DFT results

formula & case & functional & remark & Ta 4f7/2 BE (vs. E$_F$, one-point calibration to experiment) [eV] \\
\hline
clean cubic TaN(100) in a distorted geometry & surface Ta atom (bonded to 5 N, and to C of the adsorbate; 0.5 Å below the adsorbate-free surface's top heavy atom; one of 4 alike) beside intact adsorbed MgCp2, surface coverage 0.65 nm⁻² & RPBE ΔSCF on r2SCAN+rVV10 geometries & its lab check passed, but had no case like this; the thin slab distorts; the surface is metastable, as it has a lower form; partly dissociated, with a bond stretched by over 18%; the slab is probably too thin, so it may be 0.4 eV off; its calibration, in a metal, may not carry over & 23.58 \\